First-principles data

Hf₃NiRh₂InAl₂ (space group Amm2) by DFT (r2SCAN) => field gradient Vzz (Ni) 3.76 ×10²¹ V/m², field gradient's asymmetry (Ni) 0.12, quadrupole coupling size (Ni) 14.7 MHz, highest NQR line (Ni) 7.38 MHz, field gradient Vzz (Rh) 16.0 ×10²¹ V/m², field gradient's asymmetry (Rh) 0.39
MgHf₅ (space group P-62m) by DFT (r2SCAN) => plasma frequency 2.40 eV, rms Fermi velocity 2.76 ×10⁵ m/s, resistivity times mean free path 25.3 ×10⁻¹⁶ Ω m², lowest plasma frequency 2.08 eV, highest plasma frequency 2.92 eV, resistivity times mean free path along best axis 17.8 ×10⁻¹⁶ Ω m²
La₂Ni₃PtP₄ (space group P-4m2) by DFT (r2SCAN) => plasma frequency 3.54 eV, rms Fermi velocity 4.45 ×10⁵ m/s, resistivity times mean free path 18.6 ×10⁻¹⁶ Ω m², lowest plasma frequency 2.80 eV, highest plasma frequency 3.86 eV, resistivity times mean free path along best axis 15.0 ×10⁻¹⁶ Ω m²
MgCoSn₂V₃(PO₄)₆ (space group P1) by r²SCAN+U => magnetisation 0.20 T